compound, symmetry, system, method, remark, result
Mg-Cd compound Mg3Cd, "P63/mmc, No. 194", "(0001) surface, d_slab = 7.6 Å", DFT (PBE), doubtful, density of states at the Fermi level 0.353 states/eV per atom
1T-TiSSe, -, "two-dimensional (2D) nanosheet, 2-layer stack", DFT (PBEsol), -, density of states at the Fermi level 0.251 states/eV per atom
Zr-Nb compound ZrNb2, "Fmmm, No. 69", "(0 1 0) surface, d_slab = 4.9 Å", PW91, doubtful, density of states at the Fermi level 1.823 states/eV per atom
Ca2InN (calcium indium nitride), "Cmcm, No. 63", "(0 0 1) surface, d_slab = 10.0 Å", r2SCAN meta-GGA, doubtful, density of states at the Fermi level 0.360 states/eV per atom
In, Im-3m, "(111) surface, 5.5 Å film", r2SCAN+SOC, doubtful, density of states at the Fermi level 0.448 states/eV per atom
Ti3Ag, Pm-3m, -, DFT (PBE), -, density of states at the Fermi level 2.212 states/eV per atom; mean Fermi velocity 1.515 10⁵ m/s
TaSi2, -, "(001) film, about 8 Å thick", PBE+SOC, doubtful, density of states at the Fermi level 0.377 states/eV per atom
TaMoSe4 (tantalum molybdenum selenide), "Cm, No. 8", "two-dimensional (2D) nanosheet, 1-layer", DFT (PBE), -, density of states at the Fermi level 0.548 states/eV per atom
Ni2GeSi (0 1 0), "Pmc21, No. 26", d_slab = 5.6 Å, DFT (PBE), -, density of states at the Fermi level 0.650 states/eV per atom
Pd-Ag compound PdAg2, -, "slab model of the (001) surface, approximately 9 Å thick, {110} in cubic notation, with gold replacing the outermost silver", RPBE, -, density of states at the Fermi level 0.286 states/eV per atom
face-centered cubic rhodium (1 1 1), -, d_slab = 8.7 Å, DFT (PBEsol), -, density of states at the Fermi level 1.407 states/eV per atom
lutetium monosulfide (10-10), "P63/mmc, No. 194", d_slab = 12.5 Å, vdW-DF2, -, density of states at the Fermi level 0.773 states/eV per atom
AgSe (silver selenide), "C2/c, No. 15", -, DFT (PBE), -, density of states at the Fermi level 0.421 states/eV per atom; mean Fermi velocity 6.277 10⁵ m/s
tetragonal molybdenum disilicide, -, -, r2SCAN meta-GGA, -, density of states at the Fermi level 0.071 states/eV per atom
tungsten (1 1 1), "Im-3m, No. 229", d_slab = 15.6 Å, r2SCAN+SOC, -, density of states at the Fermi level 0.394 states/eV per atom
NiPtGeSi, -, "slab model of the (010) surface, around 12 angstroms thick, outermost platinum swapped out for ruthenium", DFT (PBE), -, density of states at the Fermi level 0.482 states/eV per atom
CdSiS3, P3m1, "sheet, 1 layer", DFT (PBEsol), -, density of states at the Fermi level 0.320 states/eV per atom
HfSeTe, P3m1, "sheet, 3 layers", SCAN, -, density of states at the Fermi level 0.155 states/eV per atom
TaNbC2 (tantalum niobium carbide), "P-6m2, No. 187", -, SCAN, -, density of states at the Fermi level 0.412 states/eV per atom; mean Fermi velocity 6.556 10⁵ m/s
nickel(II) sulfide, "Fm-3m, No. 225", -, DFT (PBE), -, density of states at the Fermi level 0.703 states/eV per atom; mean Fermi velocity 6.584 10⁵ m/s
SnCuO2 (tin copper oxide), "Cm, No. 8", "two-dimensional (2D) nanosheet, 2-layer stack", rVV10, -, density of states at the Fermi level 0.270 states/eV per atom
TiGe, P63/mmc, -, DFT-LDA, -, density of states at the Fermi level 0.228 states/eV per atom; mean Fermi velocity 3.433 10⁵ m/s
ZrTi2N3, Immm, "(001) surface, 9.3 Å film", DFT (PBE), -, density of states at the Fermi level 0.348 states/eV per atom
TiSnS2Se2, Cm, "sheet, 2 layers", DFT-LDA, -, density of states at the Fermi level 0.200 states/eV per atom